Computed values

Si–O bond scission in Si(OH)F2-OSiH3, a molecular model of SiO2, via acidic hydrolysis with H3O⁺ in water, 2 further explicit waters, etchant at 1 mol/L, associative path
functional: ωB97M-V/C-PCM//B3LYP-D4
remark: this method missed its lab check; probably too high, as the hydronium must stay beside the bond
relative Gibbs energy of the pre-reactive complex (25 °C, separated reactants as zero): 33.9 kJ mol⁻¹
ΔG‡(TS1) vs. separated reactants (Si–O formation, 25 °C): 64.4 kJ mol⁻¹
Gibbs energy change from the separated reactants to the first intermediate (adduct) at 25 °C: 62.6 kJ mol⁻¹
G(TS2) − G(separated reactants) for H transfer at 25 °C: 85.3 kJ mol⁻¹
relative free energy at 25 °C of the adduct formed as the second intermediate, with the sum of the isolated reactants set to zero: 77.1 kJ mol⁻¹
TS3 free energy referenced to the free reactants (H transfer, 25 °C): 84.0 kJ mol⁻¹

In–O bond cleavage in In(OH)2(H2O)-OIn(OH)2(H2O) (a cluster model of In2O3) by F⁻ in aqueous solution, 3 further explicit waters, etchant at 1 mol/L, a path on which the metal first binds the new group
functional: PBE0-D3(BJ)/SMD//B3LYP-D4
remark: this method missed its lab check; includes the metal's uptake of water; the metal may hold too few waters; forms with a further bridge, which can be much lower, were left out
relative Gibbs energy of the pre-reactive complex (25 °C, separated reactants as zero): -24.1 kJ mol⁻¹
ΔG‡(TS1) vs. separated reactants (In–F formation, 25 °C): 2.8 kJ mol⁻¹
Gibbs free energy of the intermediate (bond intact, new non-water ligand on the metal) relative to the separated reactants at 25 °C: -29.3 kJ mol⁻¹
Gibbs free energy of TS2 (In–O bond cleavage) relative to the separated reactants at 25 °C: 2.7 kJ mol⁻¹
product-complex free energy at 25 °C, referenced to the free reactants: -3.7 kJ mol⁻¹

aqueous cleavage of the Si-Ge bond of SiH-Ge at a corner of a ten-atom cage cut from silicon and capped with H, as on a (111) face, with Si elsewhere (a cluster model of SiGe) by water, 3 further explicit waters, in pure water, associative path
functional: r²SCAN-D4/SMD//B3LYP-D4
remark: this method missed its lab check
relative Gibbs energy of the pre-reactive complex (25 °C, separated reactants as zero): 18.9 kJ mol⁻¹
ΔG(separated reactants → TS1) for Si-O formation with 2 H transfers at 25 °C: 94.0 kJ mol⁻¹
Gibbs energy change from the separated reactants to the first intermediate (adduct) at 25 °C: 89.4 kJ mol⁻¹
Gibbs energy of the 2nd intermediate with respect to the infinitely separated reactants at 25 °C (bond ruptured, new group attached to the centre): 98.5 kJ mol⁻¹
ΔG(TS3, 2 H transfers) vs. separated reactants at 25 °C: 94.8 kJ mol⁻¹
product-complex free energy at 25 °C, referenced to the free reactants: -1.9 kJ mol⁻¹

the aqueous cleavage of the Si-O bond of Si(OSiH3)(OH)2-OSiH3 (a cluster model of SiO2) by HF2⁻, no further explicit waters, etchant at 1 mol/L, associative path
functional: LC-ωPBE-D3(BJ)/SMD//B3LYP-D4
remark: this method missed its lab check; with so few waters the separated reactants lie too high, so the etchant seems too reactive
relative Gibbs energy of the pre-reactive complex (25 °C, separated reactants as zero): 0.2 kJ mol⁻¹
ΔG‡(TS1) vs. separated reactants (Si–F formation, 25 °C): 37.0 kJ mol⁻¹
Gibbs energy of the addition intermediate at 25 °C measured from the isolated reactants: 23.7 kJ mol⁻¹
Gibbs energy of the Si–O cleavage/H-transfer transition state TS2 at 25 °C relative to the reactants at infinite separation: 41.3 kJ mol⁻¹
product-complex free energy at 25 °C, referenced to the free reactants: 12.4 kJ mol⁻¹

water attack on cluster-modeled ZnTe (Zn(OH)(H2O)2-TeH) with Zn-Te bond rupture in aqueous solution, 3 further explicit waters, in pure water, hydrolysis
functional: ωB97M-V/SMD//B3LYP-D4
remark: this method missed its lab check; includes the metal's uptake of water; the metal may hold too few waters
relative Gibbs energy of the pre-reactive complex (25 °C, separated reactants as zero): -4.2 kJ mol⁻¹
product-complex free energy at 25 °C, referenced to the free reactants: 30.1 kJ mol⁻¹

Si–Ge bond cleavage in SiH2(OH)-Ge(SiH3)3 (a cluster model of SiGe) by F⁻ in aqueous solution, 3 further explicit waters, etchant at 1 mol/L, associative path
functional: ωB97M-V/C-PCM//B3LYP-D4
remark: this method missed its lab check
relative Gibbs energy of the pre-reactive complex (25 °C, separated reactants as zero): 22.5 kJ mol⁻¹
ΔG‡(TS1) vs. separated reactants (Si–F formation, 25 °C): 33.4 kJ mol⁻¹
TS3 free energy referenced to the free reactants (H transfer, 25 °C): 11.7 kJ mol⁻¹
product-complex free energy at 25 °C, referenced to the free reactants: -41.3 kJ mol⁻¹

wet-chemical oxidation of the Si-H bond in a Si(SiH3)(OH)2-H cluster representing silicon by aqueous ClO⁻, 3 further explicit waters, etchant at 1 mol/L, multistep oxidation
functional: LC-ωPBE-D3(BJ)/SMD//B3LYP-D4
remark: this method missed its lab check
relative Gibbs energy of the pre-reactive complex (25 °C, separated reactants as zero): 15.5 kJ mol⁻¹
ΔG‡(TS1) vs. separated reactants (Si–O formation, 25 °C): 38.3 kJ mol⁻¹
Gibbs energy of the addition intermediate at 25 °C measured from the isolated reactants: 35.6 kJ mol⁻¹
ΔG(TS2) relative to separated reactants at 25 °C, H–O forms, Si–H breaks and O–Cl breaks: 89.3 kJ mol⁻¹
product-complex free energy at 25 °C, referenced to the free reactants: -419.3 kJ mol⁻¹

aqueous-phase reaction of OH⁻ with SiH(SiH3)2-SiH3 (Si cluster model) that breaks the Si-Si bond, 6 further explicit waters, etchant at 1 mol/L, associative path
functional: PBE0-D3(BJ)/SMD//B3LYP-D4
remark: this method missed its lab check
relative Gibbs energy of the pre-reactive complex (25 °C, separated reactants as zero): 29.3 kJ mol⁻¹
ΔG‡(TS1) vs. separated reactants (Si–O formation, 25 °C): 53.4 kJ mol⁻¹
Gibbs energy change from the separated reactants to the first intermediate (adduct) at 25 °C: 33.6 kJ mol⁻¹
free energy of the second transition state (Si–Si bond breaking) with respect to the isolated reactants at 25 °C: 64.3 kJ mol⁻¹
Gibbs energy of the 2nd intermediate with respect to the infinitely separated reactants at 25 °C (bond ruptured, new group attached to the centre): 51.8 kJ mol⁻¹
TS3 free energy referenced to the free reactants (H transfer, 25 °C): 49.3 kJ mol⁻¹

the aqueous cleavage of the Ta-O bond of TaO(OH)2-OTaO(OH)2 (a cluster model of Ta2O5) by HF, 2 further explicit waters, etchant at 1 mol/L, a path on which the metal first binds the new group
functional: ωB97M-V/C-PCM//B3LYP-D4
remark: this method missed its lab check; includes the metal's uptake of water; the metal may hold too few waters; forms with a further bridge, which can be much lower, were left out
relative Gibbs energy of the pre-reactive complex (25 °C, separated reactants as zero): -51.4 kJ mol⁻¹
Gibbs free energy of the intermediate (bond intact, new non-water ligand on the metal) relative to the separated reactants at 25 °C: -132.3 kJ mol⁻¹
product-complex free energy at 25 °C, referenced to the free reactants: -76.4 kJ mol⁻¹

SiH2(OH)-GeH3 + HF2⁻ + NH4⁺ reaction (aqueous, Si-Ge cleavage, SiGe cluster model), 3 further explicit waters, etchant at 1 mol/L, its parts already together, associative path
functional: PBE0-D3(BJ)/SMD//B3LYP-D4
remark: this method missed its lab check
relative Gibbs energy of the pre-reactive complex (25 °C, separated reactants as zero): 14.3 kJ mol⁻¹
ΔG(separated reactants → TS1) for Si-F formation with 2 H transfers at 25 °C: 52.9 kJ mol⁻¹
Gibbs energy change from the separated reactants to the first intermediate (adduct) at 25 °C: 40.3 kJ mol⁻¹
Gibbs free energy of TS2 (Si–Ge bond cleavage) relative to the separated reactants at 25 °C: 52.9 kJ mol⁻¹
Gibbs energy of the 2nd intermediate with respect to the infinitely separated reactants at 25 °C (bond ruptured, new group attached to the centre): 39.3 kJ mol⁻¹
ΔG(TS3, 3 H transfers) vs. separated reactants at 25 °C: 39.9 kJ mol⁻¹

Si–N bond cleavage in Si(NHSiH3)(NH2)2-NH2 (a silicon nitride cluster model) by OH⁻ with N(CH3)4⁺ in aqueous solution, 3 further explicit waters, etchant at 1 mol/L, its parts already together, associative path
functional: LC-ωPBE-D3(BJ)/SMD//B3LYP-D4
remark: this method missed its lab check
relative Gibbs energy of the pre-reactive complex (25 °C, separated reactants as zero): 17.9 kJ mol⁻¹
ΔG‡(TS1) vs. separated reactants (Si–O formation, 25 °C): 69.3 kJ mol⁻¹
Gibbs energy change from the separated reactants to the first intermediate (adduct) at 25 °C: 36.3 kJ mol⁻¹
relative free energy at 25 °C of the adduct formed as the second intermediate, with the sum of the isolated reactants set to zero: 14.5 kJ mol⁻¹
G_rel of the 3rd intermediate (adduct, T = 25 °C, zero at isolated reactants): 19.9 kJ mol⁻¹
product-complex free energy at 25 °C, referenced to the free reactants: -41.5 kJ mol⁻¹

aqueous cleavage of the Si-O bond of Si(C(CH3)3)(CH3)2-OSiH3 (a cluster model of a silylated oxide or low-k film) by HF with H3O⁺, 3 further explicit waters, etchant at 1 mol/L, its parts already together, direct path with no adduct
functional: r²SCAN-D4/SMD//B3LYP-D4
remark: this method missed its lab check
relative Gibbs energy of the pre-reactive complex (25 °C, separated reactants as zero): 21.4 kJ mol⁻¹
G_rel of the TS (Si–F formation + Si–O scission + 3 H transfers, 25 °C, zero at isolated reactants): 107.7 kJ mol⁻¹
product-complex free energy at 25 °C, referenced to the free reactants: 11.7 kJ mol⁻¹

water attack on cluster-modeled SiGe (GeH2(SiH3)-SiH3) with Ge-Si bond rupture in aqueous solution, 2 further explicit waters, in pure water, direct path with no adduct
functional: DLPNO-CCSD(T)/CBS//B3LYP-D4 plus ωB97M-V/SMD solvation
remark: this method missed its lab check
relative Gibbs energy of the pre-reactive complex (25 °C, separated reactants as zero): 26.4 kJ mol⁻¹
ΔG‡ relative to separated reactants (Ge-O forming, Ge-Si breaking, H transfer, 25 °C): 227.9 kJ mol⁻¹
product-complex free energy at 25 °C, referenced to the free reactants: 40.4 kJ mol⁻¹

the aqueous oxidation of the Ge-Ge bond of GeH(GeH3)(OH)-GeH3 (a cluster model of germanium) by H2O2 with HF, 3 further explicit waters, etchant at 1 mol/L, its parts already together, multistep oxidation
functional: ωB97M-V/C-PCM//B3LYP-D4
remark: this method missed its lab check
relative Gibbs energy of the pre-reactive complex (25 °C, separated reactants as zero): 28.2 kJ mol⁻¹
Gibbs energy of the addition intermediate at 25 °C measured from the isolated reactants: 21.8 kJ mol⁻¹
relative Gibbs energy of TS2 at 25 °C (forming Ge-O, breaking Ge-Ge and O-O, transferring H, separated reactants = 0): 135.0 kJ mol⁻¹
product-complex free energy at 25 °C, referenced to the free reactants: -361.6 kJ mol⁻¹

GeH(GeH3)2-GeH3 germanium cluster model with its Ge-Ge bond oxidized by H2O2 and HF in aqueous solution, 3 further explicit waters, etchant at 1 mol/L, its parts already together, one-step oxidation
functional: ωB97M-V/C-PCM//B3LYP-D4
remark: this method missed its lab check
relative Gibbs energy of the pre-reactive complex (25 °C, separated reactants as zero): 39.6 kJ mol⁻¹
product-complex free energy at 25 °C, referenced to the free reactants: -309.5 kJ mol⁻¹

aqueous hydrolysis of the germanium model compound Ge(GeH3)(OH)2-GeH3 at the Ge-Ge bond, 4 further explicit waters, in pure water, associative path
functional: LC-ωPBE-D3(BJ)/SMD//B3LYP-D4
remark: this method missed its lab check
relative Gibbs energy of the pre-reactive complex (25 °C, separated reactants as zero): 14.3 kJ mol⁻¹
Gibbs energy change from the separated reactants to the first intermediate (adduct) at 25 °C: 100.0 kJ mol⁻¹
Gibbs energy of the 2nd intermediate with respect to the infinitely separated reactants at 25 °C (bond ruptured, new group attached to the centre): 152.1 kJ mol⁻¹
product-complex free energy at 25 °C, referenced to the free reactants: 13.3 kJ mol⁻¹

the aqueous cleavage of the Si-O bond of Si(OSiH3)(OH)2-OH (a cluster model of SiO2) by F⁻ with NH4⁺, 3 further explicit waters, etchant at 1 mol/L, its parts already together, associative path
functional: ωB97M-V/SMD//B3LYP-D4
remark: this method missed its lab check
relative Gibbs energy of the pre-reactive complex (25 °C, separated reactants as zero): 10.9 kJ mol⁻¹
ΔG‡(TS1) vs. separated reactants (Si–F formation, 25 °C): 40.2 kJ mol⁻¹
Gibbs energy change from the separated reactants to the first intermediate (adduct) at 25 °C: 19.5 kJ mol⁻¹
free energy at 25 °C of the second activated complex (2 hydrogen transfers) relative to the sum of the individual reactant free energies: 51.3 kJ mol⁻¹
relative free energy at 25 °C of the adduct formed as the second intermediate, with the sum of the isolated reactants set to zero: 46.8 kJ mol⁻¹
Gibbs free energy of TS3 (Si-O bond cleavage and H transfer) relative to the separated reactants at 25 °C: 52.6 kJ mol⁻¹

hydrolysis of the Si–N bond in the silicon nitride cluster model SiF3-N(SiH3)2 by water in aqueous solution, 1 further explicit water, in pure water, associative path
functional: ωB97M-V/C-PCM//B3LYP-D4
remark: this method missed its lab check
relative Gibbs energy of the pre-reactive complex (25 °C, separated reactants as zero): 26.7 kJ mol⁻¹
Gibbs energy change from the separated reactants to the first intermediate (adduct) at 25 °C: 25.9 kJ mol⁻¹
free energy at 25 °C of the second activated complex (2 hydrogen transfers) relative to the sum of the individual reactant free energies: 73.1 kJ mol⁻¹
relative free energy at 25 °C of the adduct formed as the second intermediate, with the sum of the isolated reactants set to zero: 1.5 kJ mol⁻¹
Gibbs free energy of TS3 (Si-N bond cleavage) relative to the separated reactants at 25 °C: 7.4 kJ mol⁻¹
product-complex free energy at 25 °C, referenced to the free reactants: -11.0 kJ mol⁻¹

the aqueous cleavage of the Si-O bond of Si(CH=CH2)(CH3)2-OSiH3 (a cluster model of a silylated oxide or low-k film) by water, 3 further explicit waters, in pure water, direct path with no adduct
functional: r²SCAN-D4/SMD//B3LYP-D4
remark: this method missed its lab check
relative Gibbs energy of the pre-reactive complex (25 °C, separated reactants as zero): 18.8 kJ mol⁻¹
free-energy barrier from the separated reactants for forming one Si–O bond and cleaving another Si–O bond with 4 hydrogen transfers at 25 °C: 124.2 kJ mol⁻¹
product-complex free energy at 25 °C, referenced to the free reactants: 26.4 kJ mol⁻¹

NH3-facilitated splitting of the Si–N linkage of Si(NH2)F2-NHSiH3 (a molecular model of silicon nitride) by water in aqueous media, 3 further explicit waters, etchant at 1 mol/L, associative path
functional: LC-ωPBE-D3(BJ)/SMD//B3LYP-D4
remark: this method missed its lab check
relative Gibbs energy of the pre-reactive complex (25 °C, separated reactants as zero): 31.4 kJ mol⁻¹
Gibbs energy of activation for TS1 measured from the separated reactants (Si-O formation and H transfer, 25 °C): 43.2 kJ mol⁻¹
Gibbs energy change from the separated reactants to the first intermediate (adduct) at 25 °C: -7.5 kJ mol⁻¹
G(TS2) − G(separated reactants) for H transfer at 25 °C: -7.9 kJ mol⁻¹
relative free energy at 25 °C of the adduct formed as the second intermediate, with the sum of the isolated reactants set to zero: -29.3 kJ mol⁻¹
Gibbs energy of the third activated complex (Si-O bond forming) minus the summed Gibbs energies of the individual reactants at 25 °C: 12.3 kJ mol⁻¹

wet chemical oxidation of the Si-Si bond in silicon (cluster model Si(SiH3)(OH)2-SiH3) by aqueous HO2⁻, 1 further explicit water, etchant at 1 mol/L, multistep oxidation
functional: ωB97M-V/C-PCM//B3LYP-D4
remark: this method missed its lab check; with so few waters the separated reactants lie too high, so the etchant seems too reactive
relative Gibbs energy of the pre-reactive complex (25 °C, separated reactants as zero): -21.6 kJ mol⁻¹
Gibbs energy of the addition intermediate at 25 °C measured from the isolated reactants: -27.9 kJ mol⁻¹
relative Gibbs energy of TS2 at 25 °C (forming Si-O, breaking Si-Si and O-O, transferring H, separated reactants = 0): -15.1 kJ mol⁻¹
product-complex free energy at 25 °C, referenced to the free reactants: -572.6 kJ mol⁻¹

Si–Si backbond rupture by NH2O⁻ in an aqueous medium at a Si(111) site modeled as a SiF-Si corner of a Si10 cage with H termination, 3 further explicit waters, etchant at 1 mol/L, associative path
functional: LC-ωPBE-D3(BJ)/SMD//B3LYP-D4
remark: this method missed its lab check
relative Gibbs energy of the pre-reactive complex (25 °C, separated reactants as zero): 24.8 kJ mol⁻¹
ΔG‡(TS1) vs. separated reactants (Si–O formation, 25 °C): 34.2 kJ mol⁻¹
Gibbs energy change from the separated reactants to the first intermediate (adduct) at 25 °C: -7.1 kJ mol⁻¹
Gibbs energy of the second transition state relative to the separated reactants (Si-O forms and Si-Si breaks, 25 °C): 55.4 kJ/mol
Gibbs energy of the 2nd intermediate with respect to the infinitely separated reactants at 25 °C (bond ruptured, new group attached to the centre): 40.5 kJ mol⁻¹
TS3 free energy referenced to the free reactants (H transfer, 25 °C): 35.9 kJ mol⁻¹

H2O2-mediated oxidation of the Si–Si bond of Si(OH)3-Si(SiH3)(GeH3)2 (a molecular model of SiGe) in water, 3 further explicit waters, etchant at 1 mol/L, multistep oxidation
functional: LC-ωPBE-D3(BJ)/SMD//B3LYP-D4
remark: this method missed its lab check
relative Gibbs energy of the pre-reactive complex (25 °C, separated reactants as zero): 13.9 kJ mol⁻¹
Gibbs energy of activation for TS1 measured from the separated reactants (Si-O formation and H transfer, 25 °C): 71.3 kJ mol⁻¹
Gibbs energy of the addition intermediate at 25 °C measured from the isolated reactants: 73.6 kJ mol⁻¹
Gibbs energy at 25 °C of the 2nd TS (forming bond Si–O, breaking bonds Si–Si and O–O, 2 hydrogen transfers) minus that of the separated reactants: 116.8 kJ mol⁻¹
product-complex free energy at 25 °C, referenced to the free reactants: -494.9 kJ mol⁻¹

the aqueous cleavage of the Al-O bond of AlCl2(H2O)-OAl(OH)2(H2O) (a cluster model of Al2O3) by HCl, 3 further explicit waters, etchant at 1 mol/L, its parts already together, a path on which the metal first binds the new group
functional: LC-ωPBE-D3(BJ)/SMD//B3LYP-D4
remark: this method missed its lab check; includes the metal's uptake of water; the metal may hold too few waters; forms with a further bridge, which can be much lower, were left out
relative Gibbs energy of the pre-reactive complex (25 °C, separated reactants as zero): -48.0 kJ mol⁻¹
Gibbs energy of activation for TS1 measured from the separated reactants (Al-Cl formation and H transfer, 25 °C): -21.3 kJ mol⁻¹
Gibbs free energy of the intermediate (bond intact, new non-water ligand on the metal) relative to the separated reactants at 25 °C: -28.7 kJ mol⁻¹
Gibbs free energy of TS2 (Al–O bond cleavage) relative to the separated reactants at 25 °C: 14.7 kJ mol⁻¹
product-complex free energy at 25 °C, referenced to the free reactants: -10.7 kJ mol⁻¹